Calculated properties

## AlN (space group Fm-3m), +1% biaxial strain in the (001) plane
PBEsol results
energy relative to the unstrained cell: 2.422 meV/atom
mean in-plane stress, positive in tension: 4.650 GPa

## Ac$_{4}$Br$_{4}$SSe$_{3}$ (space group I$\bar{4}$2m)
HSE06 results
remark: doubtful: it includes the strain energy of another functional's geometry
energy of mixing from AcSBr and AcSeBr in the P4/nmm structure: 3.706 meV/atom

## LaAgOS (space group Cmme)
vdW-DF2 results
calculated band gap: 1.96 eV

## RhPdNi2Ge2 (space group P4mm)
LDA results
calculated band gap: 0.00 eV

## InGa3SbAs3 (space group Pm)
HSE06 results
volume: 25.7 Å³/atom

## Ba$_{2}$C$_{3}$CdN$_{6}$ (space group C2/m)
PBEsol results
static permittivity: 11.1

## Rb2SrMgBi2 (space group P-4m2), on the lattice of Cs2SrMgBi2
MS-B86bl results
calculated smallest direct gap: 0.526 eV

## AgCuSb (space group F$\bar{4}$3m)
LDA results
energy of formation: 0.25 eV/atom

## MoPd$_{8}$ (space group I4/mmm)
EAM (force field) results
lowest optical phonon at the zone centre (negative if imaginary): 103.6 cm⁻¹

## Mg3Zr2 (space group R-3m), +3% biaxial strain in the (0001) plane
rVV10 results
density of states within about 0.2 eV of the Fermi level: 0.679 states/eV per atom
energy relative to the unstrained cell: 14.91 meV/atom
mean in-plane stress, positive in tension: 3.361 GPa

## Nb$_{2}$Ta (space group C2/m)
r2SCAN results
volume: 18.0 Å³/atom

## L11 CuPt
PBEsol results
phonon-limited resistivity at 300 K: 3.2 μΩ cm

## TaSi (space group P213)
PET-OMAD-S (machine-learned potential) results
volume: 15.6 Å³/atom

## Ir$_{2}$O$_{8}$TaV (space group Immm), (001) in-plane biaxial strain of +1%
PBEsol results
remark: without LO-TO splitting
top optical phonon: 783 cm-1

## In2Ga5N7 (space group I-4m2)
PET-OMAD-S (machine-learned potential) results
bulk modulus: 163 GPa

## HgS$_{2}$Se$_{2}$Zn$_{3}$ (space group R3m)
TASK results
mean electron mass: 0.19 m_e